Calculated properties

We ran DD-r²SCANH on CaCs<sub>2</sub>H<sub>4</sub> (space group I4/mmm, tetragonal) and found that its theoretical band-gap energy is 5.62 eV. When yttrium(III) nitride (space group P6<sub>3</sub>/mmc, hexagonal) (sheared by +1.5% between the [1-100] and [11-20] axes) is calculated with evGW0@r²SCAN, the theoretical band-gap energy is 1.71 eV. Experimentally, unstrained YN (Fm-3m) has a band gap of 1.5 eV. When VZrGe (space group P4/nmm, tetragonal) is calculated with PBEsol+DMFT, the theoretical band-gap energy is 0.00 eV. When RhVNb<sub>2</sub> (space group P4/mmm, tetragonal) ((001) plane strained biaxially by +4.5%, remaining dimensions unchanged) is calculated with revTPSS, the theoretical band-gap energy is 0.00 eV. When Li2AgCu2 (space group I4/mmm) is calculated with HSE06, the theoretical band-gap energy is 0.00 eV. When Sn<sub>2</sub>ZrS<sub>4</sub>Se<sub>2</sub> (space group P3m1, trigonal) (3 GPa) is calculated with B1WC, the theoretical band-gap energy is 1.25 eV. When Hf2CrIn (space group P4/mmm) (+0.8% uniaxial strain along [100]) is calculated with HSE06, the theoretical band-gap energy is 0.00 eV. When cesium tetrahydridoborate (space group F-43m, cubic) is calculated with HSE06, the theoretical band-gap energy is 6.94 eV. We ran HISS+SOC on ZnAuAgSiSe<sub>4</sub> (space group I-4, tetragonal) and found that its theoretical band-gap energy is 1.41 eV. We ran WC on PbGe<sub>8</sub>Si<sub>3</sub> (space group P3m1, trigonal) (sheared by +0.75% between the [1-100] and [11-20] axes) and found that its theoretical band-gap energy is 0.00 eV. We ran GAM on Mg3HgS4 (space group P-43m) (at 1 GPa) and found that its theoretical band-gap energy is 2.25 eV. When GaPd (space group Pnma, orthorhombic) is calculated with HSE06, the theoretical band-gap energy is 0.00 eV. We ran HSE06 on ordered Rb<sub>0.5</sub>K<sub>2.5</sub>P (space group P3m1, trigonal) (-0.75% (0001) biaxial strain) and found that its theoretical band-gap energy is 0.76 eV. When Ga<sub>2</sub>ZnSTe<sub>2</sub>Se (space group P1, triclinic) ((100) plane strained biaxially by +1.6%, remaining dimensions unchanged) is calculated with r²SCAN0, the theoretical band-gap energy is 2.59 eV. We ran CAM-B3LYP on PbB2Se2S2 (space group C2) and found that its theoretical band-gap energy is 5.46 eV. We ran HSE03 on CdBaCO<sub>3</sub>F<sub>2</sub> (space group P6<sub>3</sub>/m, hexagonal) (with the lattice vectors of BaZnCO<sub>3</sub>F<sub>2</sub>) and found that its theoretical band-gap energy is 5.29 eV.